First-principles data

Within r²SCAN, ScRuGe (space group P-62m) (crystal structure from r2SCAN) is found to have a ⟨v_F⟩ of 4.58 ×10⁵ m/s.
gaseous AlH2(NEt2) (name: (diethylamido)dihydridoaluminium) was studied in ωB97M-V//ωB97X-D3(BJ) (remark: not checked against measurements; the ion is at best metastable), where its EA_ad equals -0.13 eV and its VDE (anion) equals 0.51 eV.
*CH3NHCH2CH → *CH3NCH2CH + *H on the Ni/Si-terminated NiSi(111) facet was studied in optB88-vdW//rev-vdW-DF2 (remark: not checked against measurements), where its reaction energy at infinite separation of the adsorbed species equals -0.51 eV.
a single Rh atom adsorbed on clean NiAl(110) was studied in RPBE (remark: the same calculation in r2SCAN+rVV10 missed its lab check on metal adatoms), where its adsorption energy relative to the free atom (negative = bound) equals -4.104 eV.
Mg diffusing interstitially in zircon-type ZrSiO4 (path: the lowest for long-range travel along one line, charge +2) was studied in GGA-PBEsol (remark: not checked against measurements), where its lowest principal value of the elastic dipole difference, saddle point minus orientation-averaged ground state (positive = expansive) equals -0.8 eV, its ΔP_2 (ΔP_1 ≤ ΔP_2 ≤ ΔP_3), principal values of the saddle-point elastic dipole minus the orientation-averaged ground-state dipole, positive = expansive equals 2.2 eV and its maximum eigenvalue of the elastic dipole difference P_saddle − ⟨P_gs⟩, with ⟨ ⟩ the average over orientations (positive = expansive) equals 3.5 eV.
Within HSE06 (relaxed in HSE06), F-doped amorphous Ga-Zn-O (one F_O, Ga:Zn = 1:2) (on a threefold-coordinated O site with Ga (1.86, 1.87 Å) and Zn (2.00 Å) neighbors in the pristine host) (remark: a learned potential made the glass; not checked against measurements; one site in one model; includes a lasting rearrangement of the glass) is found to have a (-/+) thermodynamic transition level below the conduction band edge of -0.35 eV.
An O atom (bonded to 4 In; 3.71 Å from the defect) at interstitial H (charge -1; as a hydroxyl; nearest metals In at 2.6 Å, In at 2.7 Å, In at 3.0 Å, In at 3.2 Å and In at 3.2 Å) in amorphous In2O3 was studied in LAK on r²SCAN geometries (remark: such values missed their lab check; a learned potential made the glass; it may ionize in a larger cell; metals trap two of the electrons, and in HSE06 such forms are almost never as stable as charge +1; includes a lasting rearrangement of the glass), where its ¹⁷O QCC (C_Q) equals 3.39 MHz.
An O atom (bonded to H and C; accepting an H bond from O, donating an H bond to O) of intact adsorbed acetylacetone (enol) on dried amorphous SiO2 surface with strained, exposed Si and a free OH density of 1.4 nm⁻² (areal coverage of 0.69 per square nanometer) was studied in r²SCAN+rVV10 (remark: one small patch, and a learned potential made the glass; the surface is metastable, as it has a lower form; at best metastable, as a reacted form is lower), where its r(O-H) equals 1.04 Å, its r(O-C) equals 1.30 Å, its length of the hydrogen bond accepted from oxygen, measured between H and the acceptor equals 2.04 Å, its H-bond distance between its own H and the accepting O atom equals 1.47 Å and its z coordinate relative to the highest non-hydrogen atom of the slab without adsorbate equals -0.9 Å.
H on O's site in a stack of monoclinic HfO2(010) between Mo(110) electrodes with 5.6 more O per nm² (1.8 Å from the electrode's outer plane at interface 1, at a site bonded to 2 Hf + 1 Mo, 9.4×10¹³ per cm²) was studied in GGA-PBEsol (remark: one site in one model), where its Bader charge transfer from defect to electrode, in electrons gained by the electrode equals 0.44 and its hydrogen Bader charge equals -0.55 e.
the Σ17 (223)/[1-10] symmetric tilt GB in B1-HfN was studied in RPBE (remark: not checked against measurements; a lower structure may exist; may depend on the cell's size), where its grain-boundary energy, γ_GB equals 1.440 J/m².
the ZnCl + rearranged OAc⁺ + 2e⁻ channel in the electron ionization of gas-phase ZnCl(OAc) was studied in B2GP-PLYP-D3(BJ)//ωB97X-D3(BJ) (remark: not checked against measurements), where its thermodynamic threshold energy at 0 K equals 11.94 eV.
Within r²SCAN-D4//rev-vdW-DF2, solid Zn(tmeda)(C3H9SiTe)2 (C3H9SiTe has SMILES C[Si](C)(C)[Te-]) (molecular crystal, space group P21/c, 4 formula units per primitive cell, an ordered model of a disordered crystal) (remark: the same calculation in rev-vdW-DF2 missed its lab check on differences between like compounds) is found to have an E_sub (no ZPE or thermal corrections) of 127.9 kJ mol⁻¹, a latent heat of sublimation at 298 K, estimated by subtracting 2RT from the static energy of 122.9 kJ mol⁻¹ and a DFT-D4 dispersion term in the electronic sublimation energy of 76.1 kJ mol⁻¹.
the gas-phase dissociation BCl2Br⁺ → BCl2⁺ + Br was studied in ωB97M-V//ωB97X-D3(BJ) (remark: not checked against measurements), where its dissociation energy at 0 K equals 0.70 eV.
Within optB88-vdW//rev-vdW-DF2, Ru(chd)(CO)3 adsorbed on Al-terminated RuAl(100) (chd: 1,3-cyclohexadiene) (remark: the same calculation in rev-vdW-DF2 missed its lab check on binding energies; an adsorbed state has a lower form, perhaps behind a barrier) is found to have an adsorption Gibbs free energy ΔG_ads(T, p) at T = 200 °C and p = 10 Pa, harmonic approximation of 0.10 eV, an adsorption Gibbs free energy ΔG_ads(T, p) at T = 300 °C and p = 10 Pa, harmonic approximation of 0.42 eV and an adsorption Gibbs free energy ΔG_ads(T, p) at T = 400 °C and p = 10 Pa, harmonic approximation of 0.73 eV.
CH3C(CH2)NH2 adsorbed on the (111) facet of CoSi2 with Si as the terminating layer was studied in r²SCAN+rVV10//rev-vdW-DF2 (remark: the same calculation in rev-vdW-DF2 missed its lab check), where its adsorption energy E_ads (negative = bound) equals -1.41 eV and its E_form (ref. CH4(g), NH3(g), H2(g)) equals 2.23 eV.
surface-bound (CH3)3CN on the (110) facet of molybdenum (in-plane cell area 1.75 nm²) was studied in r²SCAN+rVV10//rev-vdW-DF2 (remark: not checked against measurements), where its Ē_f per adsorbate (θ = 4.0 nm⁻², zero of energy: CH4(g), NH3(g), H2(g)) equals 1.49 eV.
The (Ge_Si + Vac_Si) complex in beta-Si3N4 (space group P63/m) (ground-state structure at each charge state q) was studied in HSE06 (remark: the supercell may bias an open shell's anisotropy; not checked against measurements), where its (-1/-2) charge transition level above the VBM at -1.5% hydrostatic volume change equals 1.641 eV, its (-1/-2) charge transition level above the VBM at +1.5% hydrostatic volume change equals 1.636 eV, its ε(-1/-2) − E_VBM at +2% biaxial (001) strain equals 1.701 eV, its thermodynamic transition level (-1/-2) relative to the valence band maximum, uniaxial stress along [100] giving -1% strain, energetically preferred orientation equals 1.646 eV and its thermodynamic transition level (-1/-2) relative to the valence band maximum, uniaxial stress along [100] giving +1% strain, energetically preferred orientation equals 1.655 eV.
Within scalar-relativistic CCSD(T), a single gas-phase pair of neutral Ti and Fe atoms (lowest state identified, atoms colliding head-on, vs. initial relative kinetic energy) (remark: not checked against measurements; less sure, as one determinant describes the pair poorly) is found to have a classical turning point at 1 eV of 1.406 Å, a classical turning point at 3 eV of 1.343 Å and a classical turning point at 10 eV of 1.228 Å.
Within GGA-PBEsol, (In, F) co-substituted perovskite SrTiO3 (1 In on Ti sites and 1 F on O sites per 8 formula units) (most stable configuration found, fully relaxed, P1 symmetry, pseudocubic a ≤ b ≤ c, clamped single-domain values at 0 K) (remark: the same calculation in r2SCAN+rVV10 missed its lab check; the cell is polar, so this may be a frozen ferroelectric's response; omits the quantum motion that keeps real SrTiO3 non-polar) is found to have an average static dielectric constant of 91.9, an a-axis static dielectric constant of 117, a static dielectric constant along b of 97.4 and a static relative permittivity along the c axis of 60.8.
Within optB88-vdW//rev-vdW-DF2, H2O* + I* → HI* + OH* on Ru/Si-terminated CsCl-type RuSi(110) (remark: the same calculation in rev-vdW-DF2 missed its lab check) is found to have an activation barrier from reactants adsorbed at infinite separation of 0.94 eV.
the gas-phase dissociative electron attachment e⁻ + SbHMe2 → SbMe2⁻ + H was studied in r²SCAN-D4//ωB97X-D3(BJ) (remark: not checked against measurements), where its thermodynamic threshold energy at 0 K equals 1.97 eV.
Within r²SCAN-D4//ωB97X-D3(BJ), gaseous MoO(NH2)2 (name: diamidooxomolybdenum) (remark: not checked against measurements) is found to have a VDE (anion) of 0.90 eV.
single Co atom on freestanding pristine monolayer 1H-MoTe2 was studied in r²SCAN+rVV10 (remark: this method missed its lab check), where its E_sheet + E_free atom − E_sheet+atom at the most stable site equals 3.44 eV, its saddle-point energy for passing through, measured from the free-atom limit equals -1.11 eV, its adsorption energy at the most stable site relative to bulk Co, negative if more stable than the bulk equals 1.45 eV and its relative energy of the pass-through transition state (zero: Co atom in its bulk) equals 3.78 eV.
The Sb_Zr defect in monoclinic ZrO2 (space group P21/c) (q = +1) was studied in r²SCAN (remark: such values missed their lab check, which had only other elements), where its defect-induced change in the 3d binding energy of one zirconium atom 3.3 Å from the center of the defect (initial-state model, relative to the perfect crystal) equals 0.17 eV, its defect-induced change in the 3d binding energy of one zirconium atom 3.4 Å from the center of the defect (initial-state model, relative to the perfect crystal) equals 0.27 eV, its Zr 3d core-electron binding energy shift ΔCEBE referenced to defect-free bulk (initial-state model, mean of 2 atoms at a distance of 3.5 Å from the defect centre) equals 0.21 eV, its initial-state Zr 3d ΔBE referenced to the defect-free host (1 atom, distance to defect center 3.6 Å, algebraic minimum over 2 nonequivalent sites at that distance) equals 0.03 eV, its initial-state Zr 3d core-level shift (CLS, binding-energy scale) from pristine bulk for one atom in the shell 3.6 Å from the defect center, higher in value of the shell's 2 site classes equals 0.09 eV and its defect-induced change in the 3d binding energy of one zirconium atom 3.9 Å from the center of the defect (initial-state model, relative to the perfect crystal) equals 0.35 eV.